| formula | space group | method | computed least direct gap [eV] |
|---|---|---|---|
| Au3LaO3 | #167 | HSE06 | 2.81 |
| AlEuLi2O4 | #121 | r2SCAN | 0.39 |